- a free-standing (001) film of 6 cation layers cut from polar orthorhombic (Pca21) Hf0.5Zr0.5O2, polar axis c, Hf and Zr in alternate planes, with 1 HF taken up on each face per 26 Å² cell, faces named by its polarization as cut: r²SCAN+rVV10 (remark: not checked against measurements; the film left that phase as it relaxed, and what it became depends on the search) average M–(μ_2-OH) bond length at the P− surface 2.10 Å, mean net charge from Bader analysis of OH with 2 cation neighbours on the polarisation's negative face -0.64 e
- a free-standing (101) film of 4 cation layers cut from polar orthorhombic (Pca21) ZrO2, polar axis c, with 3 H2O taken up on each face and 1 × (H⁺ taken off on the positive face and H⁺ added on the negative face) per 37 Å² cell: r²SCAN+rVV10 (remark: not checked against measurements) mean metal–OH distance for OH bonded to 2 metal atoms at the positive polar face 2.29 Å, average Bader charge q_B of OH bridging 2 cations on the positively polarised face -0.71 e, mean metal–OH distance for OH bonded to 3 metal atoms at the positive polar face 2.30 Å, average Bader charge q_B of OH bridging 3 cations on the positively polarised face -0.70 e, d_avg(H2O–cation) for 1-coordinate H2O at the positive polar surface 2.29 Å, mean q_Bader of H2O bound to 1 cation (P+ surface) -0.01 e